Q: What does r2SCAN molecular dynamics give for the recoil ejection of SiH2 from the surface of Si(111), with one H on each top Si atom, then modified (added H: 3.5 per nm²) (6.554 eV of recoil energy imparted along the outward normal to the entire SiH2 moiety, attached via 2 Si–Si bonds with its Si lying 0.94 Å beneath the topmost atom, 1.15 nm² simulation cell, 0 K, single run)?
A: The greatest force pulling the SiH2 back is 3.43 eV/Å, the rise of the SiH2 at the greatest force is 1.13 Å, the angle of its flight from the normal (as the SiH2 comes clear) is 8 degrees, the kinetic energy of its lateral motion (as the SiH2 comes clear) is 0.01 eV, the kinetic energy of its rotation and vibration (as the SiH2 comes clear) is 0.00 eV and the kinetic energy of the slab (as the SiH2 comes clear) is 0.50 eV.